Compound & Symmetry & System & Method & Remark & Result \\
\hline
MgCd$_{2}$STe$_{2}$ & No. 156 & $\mathrm{Hg_{Cd}}$ defect (next to 3 S and 1 Te), 1/8 substitution & DFT-r2SCAN & - & energy of substitution 1.07 eV \\
Zr$_{4}$NbGa$_{3}$ & No. 140 & - & DFT-r2SCAN & - & a 10.77 Å; length of lattice vector c 5.303 Å \\
YScCS & P63mc & Si substituting for C, 1 in 8 & DFT-HSE06 & - & energy of substitution 1.50 eV \\
La$_{2}$PtAl$_{6}$Si$_{4}$ & No. 166 & (10$\bar{1}$1) slab, t$_{film}$ = 10.8 Å & DFT-PBEsol & - & work function φ 3.61 eV \\
InSn5 & Cmmm & (010) surface, 7.2 Å film & DFT-r2SCAN & doubtful & E$_{surf}$ 0.44 J m-2 \\
Sc$_{3}$Pd$_{2}$Zn & No. 123 & (110) slab, t$_{film}$ = 7.0 Å & r2SCAN+SOC & doubtful & mean density of states in a window of roughly ±0.2 eV centred on E$_{F}$ 0.703 states/eV per atom \\
Sc3Ir2Ga3 & P31m & Lu substituting for Sc, 1 in 9 & DFT-r2SCAN & - & mean density of states in a window of roughly ±0.4 eV centred on E$_{F}$ 0.563 states/eV per atom \\
BeCdSn$_{2}$P$_{4}$ & No. 82 & - & DD-r2SCANH & - & theoretical VBM–CBM gap 1.56 eV \\
LiNbO3-type MgTiO$_{3}$ & No. 161 & $\mathrm{W_{Mg}}$ defect, 1/8 substitution & DFT-PBEsol & - & total magnetic moment per cell 2 Bohr magnetons \\
TaWSe$_{2}$Te$_{2}$ & No. 156 & $\mathrm{Vac_{Ta}}^{×}$ defect (next to 6 Se), supercell size: 36 atoms, reference: pure elements & rev-vdW-DF2 & doubtful: it includes the strain energy of another functional's geometry & formation energy 3.63 eV \\
BaNiSn$_{2}$ & No. 166 & (11$\bar{2}$0) slab, t$_{film}$ = 6.5 Å & DFT-PBEsol & - & E$_{surf}$ 0.76 J m-2 \\
YRhAu2 & I4/mmm & (100) surface, 8.0 Å film & DFT-PBEsol & - & E$_{surf}$ 1.75 J m-2 \\
CeAgSi$_{2}$ & No. 63 & (001) slab, t$_{film}$ = 8.3 Å & DFT-PBEsol & - & work function φ 3.89 eV \\
Au$_{2}$AgZn & No. 166 & (11$\bar{2}$0) slab, t$_{film}$ = 8.6 Å & DFT (LDA) & - & work function φ 4.45 eV \\
Zr$_{2}$PdS$_{4}$ & No. 141 & $\mathrm{S_{i}}^{×}$ defect, supercell size: 28 atoms, reference: pure elements & DFT (LDA) & doubtful: it includes the strain energy of another functional's geometry & formation energy 0.06 eV \\
Ag$_{3}$Al$_{5}$ & No. 10 & $\mathrm{Ag_{Al}}^{×}$ defect (next to 4 Ag and 8 Al), 32 atoms per supercell & HSE12s & - & mean density of states in a window of roughly ±0.4 eV centred on E$_{F}$ 0.276 states/eV per atom \\
Ga$_{2}$Sn$_{2}$Bi & No. 127 & - & DFT (LDA) & - & mean atomic volume 23.7 Å³/atom \\
Ag$_{7}$Al & No. 12 & $\mathrm{Vac_{Ag}}^{×}$ defect (next to 10 Ag and 2 Al), 32 atoms per supercell & DFT-HSE06 & - & mean density of states in a window of roughly ±0.4 eV centred on E$_{F}$ 0.252 states/eV per atom \\
Zr$_{4}$GaSb & No. 124 & - & r2SCAN-L & - & mean density of states in a window of roughly ±0.4 eV centred on E$_{F}$ 0.706 states/eV per atom \\
TaZn$_{3}$ & No. 194 & $\mathrm{Mn_{Ta}}$ defect (site 2 of 2), 1/12 substitution & DFT-PBEsol & - & energy of substitution 0.73 eV \\
Mg2NbRh4In & P4/mmm & Au substituting for Rh, 1 in 16 & optPBE-vdW & doubtful: it includes the strain energy of another functional's geometry & energy of substitution 1.14 eV \\
CuIrGeS$_{4}$ & No. 74 & $\mathrm{S_{Ir}}^{×}$ defect, supercell size: 28 atoms, reference: pure elements & PET-OMat-S+D3(BJ) (machine-learned potential) & - & formation energy 2.98 eV \\
Sc$_{2}$S & No. 194 & (10$\bar{1}$0) slab, t$_{film}$ = 8.9 Å & DFT-r2SCAN & - & average nearest-neighbor distance ⟨d$_{NN}$⟩ 2.560 Å; geometric slab thickness excluding atomic radii 7.429 Å; min. internuclear distance 2.487 Å \\
Ir$_{3}$Co & No. 47 & - & DFT-r2SCAN & - & mean density of states in a window of roughly ±0.4 eV centred on E$_{F}$ 0.964 states/eV per atom; near-E$_{F}$ spin polarization -10.38 %; maximum atom-resolved spin moment 1.858 Bohr magnetons \\